compound, space group, case, method, remark, substitution energy E_sub [eV]
PbFI, -, "gold on the lead site in a sheet, in-plane biaxial strain ε = +1.5%, substitution fraction 1/8", MACE-MPA-0 (machine-learned potential), -, 1.9
NaYS₂, R3̄m, "magnesium on the yttrium site, substitution level 1/7", PET-OMat-S (machine-learned potential), -, 3.3
NbTa3O8, P4/mmm, "In substituting for Nb, 1 in 4", DFT (r2SCAN), -, -0.3
ordered GeS₀.₂₅Se₀.₇₅, -, "iodine on the sulfur site in a sheet, substitution level 1/4", DFT (PBEsol), doubtful, 1.0